Task: estimate the r2SCAN with HSE06 band edges + a polaron self-interaction correction result for a zirconium substitutional on indium (Zr_In) in InAl3As4 (space group #215) (an ordered alloy, in the growth that favours it most, with chemical potentials relative to the elements of -1.89 eV for Zr and 0 eV for In) (remark: not checked against measurements).
Answer: E_f(q = 0, EF = E_VBM) 2.47 eV